When ordered Hg0.25Zn0.75Te (Amm2) (uniaxially strained by -1% along [010]) is calculated with PBEsol, the electron effective mass is 0.05 m_e.